Calculated properties

When Ga in place of one Co atom 1.9 Å below the ferromagnetic Co(0001) surface is calculated with rev-vdW-DF2, the height of Ga above the clean surface's top atoms is -1.96 Å, the displacement of Ga from the lattice site is 0.02 Å, the distance from Ga to the nearest Co is 2.49 Å, the Bader charge of Ga is 0.27 e, the change in the slab's magnetic moment is -3.1 μB and the largest displacement of a host atom is 0.07 Å.